Calculated properties

We ran r²SCANh on KTlCu4Nb2S8 (space group Pm) (remark: doubtful: it includes the strain energy of another functional's geometry) and found that its energy of mixing from KCu2NbS4 and TlCu2NbS4 in the Ama2 structure is -0.756 meV/atom. We ran PET-OMat-S (machine-learned potential) on Zn3Al (space group Imm2) (remark: without LO-TO splitting) and found that its top optical phonon is 278 cm-1. We ran OFR2 on Ba2HfZrSi2O10 (space group P-1) and found that its volume is 13.5 Å³/atom. We ran PET-OMAD-S (machine-learned potential) on In5As2Sb3 (space group R3m) (remark: without LO-TO splitting) and found that its top optical phonon is 207 cm-1.